HSE06 hybrid DFT gives ordered Ga0.75Al0.25P0.5Sb0.5 (Cmm2, #35) a theoretical smallest direct gap of 0.962 eV.